DFT results

CHCCHCHC adsorbed on Ir(111) by r2SCAN+rVV10//rev-vdW-DF2 (remark: the same calculation in rev-vdW-DF2 missed its lab check) → formation energy w.r.t. CH₄(g) + H₂(g) 5.15 eV
adsorbed CF₂ on Rh(211) by optB88-vdW//rev-vdW-DF2 (remark: the same calculation in rev-vdW-DF2 missed its lab check) → E_form (ref. HF(g), CH₄(g), H₂(g)) 1.51 eV
one N atom replacing one O atom in amorphous In-Ga-Zn oxide (In:Ga:Zn atomic ratio 5:1:6), at an O site originally bonded to In at 2.14 Å, In at 2.20 Å, In at 2.21 Å, Fermi level at the conduction band minimum, against ½N2 and ½O2 by r²SCAN (remark: a learned potential made the glass; not checked against measurements, and a related check on crystals missed; a single hole may be bound too weakly; one site in one model) → charged-state formation energy (q = 0) 4.79 eV
Ti(CH3CH(CH2)CH3)CpCl2 adsorbed on Al-terminated Al3Ti(110) by rev-vdW-DF2 (remark: this method missed its lab check) → ΔE_form (ref. Ti(s), CH₄(g), HCl(g), H₂(g)) 3.85 eV
RuCl₂(CO)₂ adsorbed on the Ru(0001) surface precovered with 5.9 × 10^14 Cl atoms/cm², 1.02 nm² cell by RPBE//rev-vdW-DF2 (remark: the same calculation in rev-vdW-DF2 missed its lab check on clean surfaces) → formation energy relative to Ru(s), CH₄(g), H₂O(g), HCl(g) and H₂(g) 4.36 eV, change in adsorption energy relative to the clean surface (positive = weaker binding) 2.68 eV
adsorbed CH₂CCH on Mo(110) by RPBE//rev-vdW-DF2 (remark: the same calculation in rev-vdW-DF2 missed its lab check) → formation energy w.r.t. CH₄(g) + H₂(g) 2.67 eV
adsorbed COOH on Co(0001) by RPBE//rev-vdW-DF2 (remark: the same calculation in rev-vdW-DF2 missed its lab check) → E_form (ref. H₂O(g), CH₄(g), H₂(g)) 2.38 eV
SiCl adsorbed on Si-terminated CoSi2(111) precovered with 16.1 Si per nm², 1.12 nm² cell by rev-vdW-DF2 (remark: this method missed its lab check on clean surfaces) → E_form (ref. SiH₄(g), HCl(g), H₂(g)) -0.84 eV, change in adsorption energy relative to the clean surface (positive = weaker binding) 0.63 eV
substitutional N on the O site in amorphous In-Ga-O (In:Ga = 1:2), at an O site originally bonded to Ga at 1.84 Å, Ga at 1.88 Å, In at 2.17 Å, Fermi level at the conduction band minimum, against ½N2 and ½O2 by DD-PBE0 (remark: a learned potential made the glass; not checked against measurements, and a related check on crystals missed; one site in one model) → charged-state formation energy (q = -1) 3.43 eV
Al(N(CH3)2)(C2H5) adsorbed on Al-terminated Al3Ta(110) by r2SCAN+rVV10//rev-vdW-DF2 (remark: the same calculation in rev-vdW-DF2 missed its lab check) → ΔE_form (ref. Al(s), CH₄(g), NH₃(g), H₂(g)) 1.72 eV
adsorbed CH₃CH₂C on Si-terminated NiSi₂(111) by RPBE//rev-vdW-DF2 (remark: the same calculation in rev-vdW-DF2 missed its lab check) → formation energy w.r.t. CH₄(g) + H₂(g) 3.95 eV
PF on Al/Co-terminated CoAl(110) by r2SCAN+rVV10//rev-vdW-DF2 (remark: the same calculation in rev-vdW-DF2 missed its lab check; the slab's lower magnetic state isn't used) → E_form (ref. HF(g), PH₃(g), H₂(g)) -2.27 eV
V_O–H complex with a single H in a-InGaZnO₄ (quenched at 3 K/ps), mean over 3 sites with 1 In + 1 Ga + 2 Zn around the site, Fermi level at the conduction band minimum, against ½O2 and ½H2 by HSE06 (remark: a learned potential made the glass; not checked against measurements; some of its traps are shallow in r2SCAN, and may ionise in a larger cell) → charged-state formation energy (q = -1) 4.95 eV
CH₃CH(CH₃)N adsorbate on the aluminum-terminated (001) face of θ-CuAl₂ by optB88-vdW//rev-vdW-DF2 (remark: the same calculation in rev-vdW-DF2 missed its lab check) → E_form (ref. CH₄(g), NH₃(g), H₂(g)) 0.38 eV
one N atom replacing one O atom in amorphous In-Ga-Zn oxide (In:Ga:Zn atomic ratio 1:1:2), at an O site originally bonded to Ga at 1.92 Å, Zn at 1.94 Å, Zn at 2.03 Å, In at 2.20 Å, Fermi level at the conduction band minimum, against ½N2 and ½O2 by DD-PBE0 (remark: a learned potential made the glass; not checked against measurements, and a related check on crystals missed; one site in one model) → charged-state formation energy (q = +1) 6.37 eV, charged-state formation energy (q = -1) 3.48 eV
NH on a tetragonal MoSi₂(110) surface terminated by both Mo and Si atoms by RPBE//rev-vdW-DF2 (remark: the same calculation in rev-vdW-DF2 missed its lab check) → formation energy w.r.t. NH₃(g) + H₂(g) -0.40 eV
N on O's site in amorphous In-Zn oxide (In:Zn = 5:1), at an O site originally bonded to Zn at 1.97 Å, Zn at 2.01 Å, In at 2.16 Å, In at 2.18 Å, Fermi level at the conduction band minimum, against ½N2 and ½O2 by r²SCAN (remark: a learned potential made the glass; not checked against measurements, and a related check on crystals missed; one site in one model) → charged-state formation energy (q = -1) 4.60 eV
one N atom replacing one O atom in amorphous In-Ga-Zn oxide (In:Ga:Zn atomic ratio 3:1:1), at an O site originally bonded to Zn at 2.07 Å, In at 2.12 Å, In at 2.16 Å, In at 2.22 Å, Fermi level at the conduction band minimum, against ½N2 and ½O2 by DD-PBE0 (remark: a learned potential made the glass; not checked against measurements, and a related check on crystals missed; one site in one model) → charged-state formation energy (q = +1) 6.00 eV, charged-state formation energy (q = -1) 3.65 eV
N₂ interstitial in amorphous In-Ga oxide with a cation ratio of In:Ga = 2:1, at a site beside a void where it rests at charge 0 as an N2 molecule, with N bonded to no metal, and N bonded to no metal, Fermi level at the conduction band minimum, against N2 gas by HSE06 (remark: a learned potential made the glass; not checked against measurements; without dispersion; one site in one model) → charged-state formation energy (q = 0) 1.26 eV
CH3CH2CHC adsorbed on Al/Ir-terminated IrAl(110) by r2SCAN+rVV10//rev-vdW-DF2 (remark: the same calculation in rev-vdW-DF2 missed its lab check) → formation energy w.r.t. CH₄(g) + H₂(g) 3.60 eV
H interstitial near the amorphous HfO₂/amorphous InGa₃Zn₂O₈ interface, 3.8 Å into the amorphous HfO2 from interface 2, bonded to 1 O at charge +1, bonded to 3 Hf at charge -1, Fermi level at the VBM of amorphous InGa3Zn2O8, against H2 molecules by HISS (remark: one site in one model; includes a wider rearrangement of the stack; not checked against measurements) → ΔHf (q = -1) 4.79 eV
one N atom replacing one O atom in amorphous In-Ga-Zn oxide (In:Ga:Zn atomic ratio 2:1:3), at an O site originally bonded to Zn at 1.88 Å, Zn at 1.92 Å, In at 2.04 Å, Fermi level at the conduction band minimum, against ½N2 and ½O2 by DD-PBE0 (remark: a learned potential made the glass; not checked against measurements, and a related check on crystals missed; one site in one model) → charged-state formation energy (q = -1) 4.01 eV
V_O near the SiO₂/Si₃N₄ interface, 0.2 Å into the amorphous Si3N4 from interface 1, at a site bonded to 2 Si, Fermi level at the VBM of amorphous Si3N4, against O2 molecules by r²SCAN (remark: one site in one model; the carrier is trapped on other atoms nearby; not checked against measurements) → ΔHf (q = -1) 8.03 eV
O vacancy defect near the interface of an amorphous SiO₂ film with a β-Ga₂O₃(2̄01) substrate, 1.4 Å into the amorphous SiO2 from interface 1, at a site bonded to 2 Si, Fermi level at the VBM of β-Ga2O3, against O2 molecules by r²SCAN (remark: one site in one model; not converged with the cell's size; not checked against measurements) → ΔHf (q = +2) 1.30 eV
oxygen interstitial (O_i) in a-In-Ga-Zn-O with In:Ga:Zn = 2:1:1, at a site where it rests at charge 0 as a peroxide ion, with O bonded to In at 2.25 Å, In at 2.38 Å, In at 2.43 Å, and O bonded to In at 2.27 Å, Ga at 2.34 Å, In at 2.47 Å, Fermi level at the conduction band minimum, against ½O2 by HSE06 (remark: a learned potential made the glass; not checked against measurements, and a related check on crystals missed; one site in one model) → charged-state formation energy (q = 0) 0.75 eV
O vacancy in the interfacial region of orthorhombic Hf₀.₅Zr₀.₅O₂(100) on amorphous SiO₂, 0.7 Å into the amorphous SiO2 from interface 2, at a site bonded to 1 Hf + 1 Si, Fermi level at the VBM of orthorhombic Hf0.5Zr0.5O2, against O2 molecules by HISS (remark: one site in one model; includes a wider rearrangement of the stack; not checked against measurements) → ΔHf (q = 0) 4.62 eV
CHCCHCC on a ScSi(010) surface terminated by both Sc and Si atoms (indexed with c < a < b) by rev-vdW-DF2 (remark: this method missed its lab check) → formation energy w.r.t. CH₄(g) + H₂(g) 7.13 eV
CHCHCHCO adsorbed on Cu(111) by r2SCAN+rVV10//rev-vdW-DF2 (remark: the same calculation in rev-vdW-DF2 missed its lab check) → E_form (ref. CH₄(g), H₂O(g), H₂(g)) 6.69 eV
one added water molecule (whole or as two hydroxyls) in amorphous Ga-Zn oxide (Ga:Zn = 1:5), at a site beside a void where it rests at charge 0 as two hydroxyls, with O bonded to Zn at 1.95 Å, Zn at 1.96 Å, and O bonded to Zn at 2.02 Å, Ga at 2.05 Å, Zn at 2.06 Å, Fermi level at the conduction band minimum, against water vapour by HSE06 (relaxed in HSE06) (remark: a learned potential made the glass; not checked against measurements, and a related check on crystals missed; without dispersion; one site in one model) → charged-state formation energy (q = 0) -1.29 eV
CH₃NCH* on the N-terminated ε-TaN(101̄1) surface by r2SCAN+rVV10//rev-vdW-DF2 (remark: the same calculation in rev-vdW-DF2 missed its lab check) → E_form (ref. CH₄(g), NH₃(g), H₂(g)) 0.17 eV
one N atom replacing one O atom in amorphous In-Ga-Zn oxide (In:Ga:Zn atomic ratio 1:4:1), at an O site originally bonded to Ga at 1.81 Å, Ga at 1.93 Å, Ga at 1.94 Å, Fermi level at the conduction band minimum, against ½N2 and ½O2 by r²SCAN (remark: a learned potential made the glass; not checked against measurements, and a related check on crystals missed; one site in one model; includes a lasting rearrangement of the glass) → charged-state formation energy (q = -1) 3.30 eV
interstitial H₂ in an amorphous In–Ga–Zn oxide with atomic ratio In:Ga:Zn = 1:2:1, mean over sites beside voids, Fermi level at the conduction band minimum, against H2 gas by HSE06 (relaxed in HSE06) (remark: a learned potential made the glass; not checked against measurements) → ΔEf of undissociated H₂ in the 0 charge state 0.21 eV